Calculated properties

crystal; space group; case; method; remark; result
an N dangling bond (backed by two Si) with added F near the interface of Si3N4 on the polar faces of GaN; -; 1.8 Å into the amorphous Si3N4 from interface 2, the N face, (000-1), of GaN against Si3N4; HSE06; "one site in one model; the site was built around H, so may be tight; a lower structure may be missing; a nearby site is lower; a lower state of another sort isn't counted; not checked against measurements"; binding energy (positive if bound) relative to a free F atom (charge 0 before and after) 2.20 eV
AlIr; No. 221; random substitution of iridium by fluorine, Ir-site fraction 24%, overall site fraction 11.8/100, no phonons, direction-averaged; LDA + Kubo-Greenwood on PBEsol geometries; "spin-orbit coupling, which is left out, would probably raise it; the lattice partly rebuilt itself on relaxing; not fully relaxed"; "residual resistivity 175 μΩ cm; residual resistivity per defect concentration 15 μΩ cm per % of sites"